Simulation summary

[PET-OMAD-S (machine-learned potential)] TiWO5 [Pmc2_1], ε_biax = +1% in the (001) plane: strain energy Es = 0.219 meV atom⁻¹, direction-averaged in-plane stress σip (positive for tension) = 0.037 GPa
[PBE+D3(BJ)] InBNBi [Cm]: heat of formation = 0.39 eV per atom
[GGA-PBEsol] manganese(II) telluride [Fm-3m] (remark: not the ground state): lattice parameter a = 5.578 Å, mass density = 6.986 g/cm^3, average nearest-neighbor distance ⟨dNN⟩ = 2.789 Å; vs measured: MnTe (α, NiAs type, P63/mmc): density 6.062 g/cm³ (298 K, X-ray unit cell volume)
[r2SCAN meta-GGA] Pb3ZrTi2O9 [Cm]: directional harmonic mean hole mass ⟨1/mh*⟩⁻¹ = 0.567 m₀